formula  symmetry  case  functional  remark  result
orthorhombic SiSe2  Ibam  Cd substituting for Si, 1 in 12  r2SCAN+rVV10  doubtful: it includes the strain energy of another functional's geometry  substitution energy E$_{sub}$ 2.4 eV
WRhPtNi  I$\bar{4}$m2  neutral vacant Ni site ($\mathrm{Va_{Ni}}$), 32-atom cell, chemical potentials of the pure elements  PET-OMat-S (machine-learned potential)  -  energy of formation 1.5 eV
Sc$_3$Sb$_2$S  P$\bar{3}$m1  (11$\bar{2}$0)-oriented surface, 7.8 Å thick  HISS  -  theoretical energy gap 0.0 eV
InAl3P4  Pm  neutral H interstitial, 32-atom cell  DFT (r2SCAN)  -  maximum host-atom displacement Δr$_{max}$ 0.288 Å
Hf9In2Al  P4/mmm  neutral H interstitial, 24-atom cell, from the pure elements  DFT-PBEsol  -  energy of formation -0.7 eV
Zr$_2$AgAl$_2$  P4/mbm  neutral antisite Ag on the Al sublattice ($\mathrm{Ag_{Al}}$), 40-atom cell, chemical potentials of the pure elements  DFT-PBEsol  -  energy of formation 1.2 eV
α-V$_2$O$_5$  -  Na dopant on a vanadium site ($\mathrm{Na_{V}}$), 1 of 8 replaced  optB88-vdW  doubtful: it includes the strain energy of another functional's geometry  substitution energy E$_{sub}$ 7.4 eV
Zr$_3$S$_2$Te$_4$  R3  -  DFT (LDA)  -  theoretical energy gap 0.0 eV